First-principles data

We ran r2SCAN meta-GGA on the (112) surface of Ba2O(SO4) (I4/mcm) and found that its ionization potential is 3.65 eV.

We ran r2SCAN+rVV10 on the (001) surface of Ba4Ti3O10 (I4/mmm) and found that its ionization potential is 3.21 eV.

When a B2GaLuO6(10-14) slab (R-3, #148) is calculated with r2SCAN meta-GGA, the ionization potential is 7.04 eV.

We ran r2SCAN+U on a Mg2O3V(10-12) slab (P-3m1, #164) and found that its ionization potential is 2.24 eV.

When an Au3PSe4(0001) slab (P-3m1, #164) is calculated with r2SCAN meta-GGA, the ionization potential is 5.58 eV.

When the (0001) surface of ilmenite-type CuVO3 (R-3) is calculated with r2SCAN meta-GGA, the ionization potential is 4.83 eV.

When a ClHOSr(10-10) slab (P63mc, #186) is calculated with r2SCAN meta-GGA, the ionization potential is 6.45 eV.

When a NbO8RuSr4(010) slab (Cmmm, #65) is calculated with r2SCAN meta-GGA, the ionization potential is 1.87 eV.

When a Te3Y2(010) slab (Fddd, #70) is calculated with r2SCAN meta-GGA, the ionization potential is 5.25 eV.

We ran r2SCAN+rVV10 on a GeRa2S4(001) slab (Pnma, #62) and found that its ionization potential is 4.64 eV.

We ran r2SCAN meta-GGA on an Al4GeO8(20-1) slab (C2/m, #12) and found that its ionization potential is 8.43 eV.

When the (001) surface of MgNi2O4 (I41/amd) is calculated with r2SCAN meta-GGA, the ionization potential is 5.41 eV.

When an ABW-type LiZnPO4·H2O(110) slab is calculated with r2SCAN+rVV10, the ionization potential is 6.75 eV.

We ran r2SCAN meta-GGA on the (111) surface of Mg3N2 (Ia-3) and found that its ionization potential is 3.51 eV.

When a BeMgS2(102) slab (I-42d, #122) is calculated with r2SCAN meta-GGA, the ionization potential is 6.67 eV.

We ran r2SCAN+rVV10 on an InScTe2(0001) slab (R-3m, #166) and found that its ionization potential is 3.61 eV.